DFT results

HgS<sub>2</sub>TeZn<sub>2</sub> in P3m1, No. 156, sulfur-site selenium (site 2 of 4), 25% Se-doped; r2SCAN+D4; theoretical ε(lowest unoccupied) − ε(highest occupied) 0.000 eV
HfS3 in P21/m, In substituting for S (site 1 of 3), 16.7% In; LDA; theoretical ε(lowest unoccupied) − ε(highest occupied) 0.000 eV
Ca<sub>6</sub>OSn<sub>2</sub> in Fm-3m, No. 225, tin-site manganese, 1 out of 8; r2SCAN (remark: doubtful: the moment doesn't fit the electron count, so bands are partly filled on this k-mesh); theoretical ε(lowest unoccupied) − ε(highest occupied) 0.000 eV
As<sub>2</sub>Nb in C2/m, No. 12; HISS; theoretical ε(lowest unoccupied) − ε(highest occupied) 0.000 eV
As<sub>6</sub>GaIn<sub>6</sub>P in Cm, No. 8, arsenic-site silicon (site 2 of 6), 1 out of 18; HSE06; theoretical ε(lowest unoccupied) − ε(highest occupied) 0.000 eV
HfPtSi in Pnma, No. 62, silicon-site tin, 1 out of 8; r2SCAN+D3(BJ)-ATM; theoretical ε(lowest unoccupied) − ε(highest occupied) 0.000 eV
pyrite-type PdN2 in Pa-3, Lu substituting for Pd, 1 in 8; PBEsol; theoretical ε(lowest unoccupied) − ε(highest occupied) 0.000 eV
Ga<sub>7</sub>P<sub>4</sub>Sb<sub>3</sub> in Cm, No. 8; r2SCAN; theoretical ε(lowest unoccupied) − ε(highest occupied) 0.000 eV
As<sub>5</sub>Ga<sub>6</sub>Sb in P31m, No. 157, gallium-site cadmium (site 2 of 3), 1 out of 18; PBEsol; theoretical ε(lowest unoccupied) − ε(highest occupied) 0.000 eV
2H-MoSe<sub>2</sub> in P6<sub>3</sub>/mmc, No. 194, molybdenum-site vanadium, 25% V-doped; HISS; theoretical ε(lowest unoccupied) − ε(highest occupied) 0.000 eV; total spin magnetic moment of the cell 1 Bohr magnetons; highest spin moment of any atom 1.257 Bohr magnetons
kesterite Cu<sub>2</sub>MgSe<sub>4</sub>Sn; r2SCANh; theoretical ε(lowest unoccupied) − ε(highest occupied) 0.949 eV
Cu2ZnSnS4 in I-42m, As substituting for Sn, 1 in 4; PBEsol; theoretical ε(lowest unoccupied) − ε(highest occupied) 0.000 eV
Pb6S5 in C2/m; LDA; theoretical ε(lowest unoccupied) − ε(highest occupied) 0.000 eV
CGe<sub>7</sub>Si<sub>4</sub>Sn<sub>4</sub> in P1, No. 1, silicon-site indium (site 4 of 4), 1 out of 8; BEEF-vdW; theoretical ε(lowest unoccupied) − ε(highest occupied) 0.000 eV
orthorhombic BeN<sub>2</sub>Si in Pna2<sub>1</sub>, No. 33, silicon-site rhodium, 1 out of 8; DSH; theoretical ε(lowest unoccupied) − ε(highest occupied) 2.971 eV; total spin magnetic moment of the cell 1 Bohr magnetons; highest spin moment of any atom 0.500 Bohr magnetons
MnCu2TeO6 in R3, neutral Mn-on-Cu antisite (6-fold site), 40-atom cell; HSE06 (remark: doubtful); theoretical ε(lowest unoccupied) − ε(highest occupied) 0.000 eV; total spin magnetic moment of the cell 10 Bohr magnetons; highest spin moment of any atom 3.312 Bohr magnetons
Sn3Ge4 in Cm, neutral Ge vacancy (site 2 of 8), 42-atom cell; rev-vdW-DF2; theoretical ε(lowest unoccupied) − ε(highest occupied) 0.000 eV
Mo<sub>2</sub>STe<sub>7</sub>W<sub>2</sub> in P3m1, No. 156; r2SCAN+rVV10; theoretical ε(lowest unoccupied) − ε(highest occupied) 0.164 eV
Cu2ZnGeTe4 in I-4, Pb substituting for Ge, 1 in 4; HSE06; theoretical ε(lowest unoccupied) − ε(highest occupied) 0.396 eV
NaAg3TiTe4 in P-43m, Mn substituting for Ag, 1 in 12; MS1; theoretical ε(lowest unoccupied) − ε(highest occupied) 0.158 eV
AgCuHgSe<sub>4</sub>Si in I-4, No. 82; LDA; theoretical ε(lowest unoccupied) − ε(highest occupied) 0.000 eV
Ru<sub>3</sub>Sn<sub>7</sub> in Im-3m, No. 229, tin-site indium (4-fold site), 7.14% In-doped; r2SCAN+SOC; theoretical ε(lowest unoccupied) − ε(highest occupied) 0.000 eV
MgPbSn<sub>2</sub>Te<sub>4</sub> in P2/m, No. 10, neutral lead-on-tellurium antisite defect (next to 1 Mg, 2 Pb and 3 Sn), 32-atom host supercell; LDA; theoretical ε(lowest unoccupied) − ε(highest occupied) 0.000 eV
Ga<sub>2</sub>Ru in Fddd, No. 70; LDA; theoretical ε(lowest unoccupied) − ε(highest occupied) 0.122 eV